Simulation summary

Cl occupying a Ru site at the coincidence-site-lattice Σ7 (321)[-111] symmetric tilt boundary in CsCl-type RuAl, substituting on the most compressed Ru site, one solute atom per 1.00 nm²
functional: DFT (r2SCAN)
remark: not checked against measurements
E_seg vs. substitutional solute in bulk RuAl (E_seg < 0: segregation favored): -1.03 eV

Al substituting for Ru at the metastable form of the coincidence interface of RuAl(110) with O-terminated α-quartz SiO2(0001), substituting on the most compressed Ru site, one antisite atom per 1.26 nm², matched at 10:6 surface cells, rotated by 0°, SiO2 strained by 1.1% and -1%
functional: DFT (r2SCAN)
remark: not checked against measurements; an idealized interface, with no sites tried inside the SiO2; the partner has distorted; the clean interface may be only metastable; may not be fully relaxed; the host has moments that may be an artifact; the interface was relaxed in a higher electronic state
E_seg vs. substitutional solute in bulk RuAl (E_seg < 0: segregation favored): 0.16 eV

Mn substituting for Ru at the coincidence interface of RuAl(110) with N-terminated TiN(111), one solute atom per 1.64 nm², matched at 13:21 surface cells, rotated by 11.3°, TiN strained by 1.7% and -1.2%
functional: RPBE
remark: not checked against measurements; an idealized interface, with no sites tried inside the TiN
minimum segregation energy over all sites, relative to a substitutional site in bulk RuAl (negative if bound): -0.68 eV

S substituting for Ru at the RuAl(110)/Si-terminated 3C-SiC(111) coincidence interface, substituting on the most open Ru site, one solute atom per 1.64 nm², matched at 13:20 surface cells, rotated by 16.1°, SiC strained by 0.8% and -1.3%
functional: DFT (r2SCAN)
remark: not checked against measurements; an idealized interface, with no sites tried inside the SiC; the host has moments that may be an artifact; the solute relaxes over 1 Å off that site
E_seg vs. substitutional solute in bulk RuAl (E_seg < 0: segregation favored): -0.75 eV

Ru-site P at the commensurate RuAl(110)/TaN(0001) heterointerface, with TaN in the WC structure type and Ta-terminated, one solute atom per 1.51 nm², matched at 6:10 surface cells, rotated by 24.7°, TaN strained by 1.6% and -0.5%
functional: DFT (r2SCAN)
remark: not checked against measurements; an idealized interface, with no sites tried inside the TaN; a lower, rearranged form isn't counted
minimum segregation energy over all sites, relative to a substitutional site in bulk RuAl (negative if bound): -0.89 eV

Cl in place of an interfacial Ru atom in the RuAl(110)/Ti(0001) coincidence cell, substituting on the most open Ru site, one solute atom per 1.26 nm², matched at 10:18 surface cells, rotated by 5.3°, Ti strained by -2.2% and -4.2%
functional: DFT (r2SCAN)
remark: not checked against measurements; an idealized interface, with no sites tried inside the Ti; a lower structure may exist; a lower, rearranged form isn't counted
E_seg vs. substitutional solute in bulk RuAl (E_seg < 0: segregation favored): -1.19 eV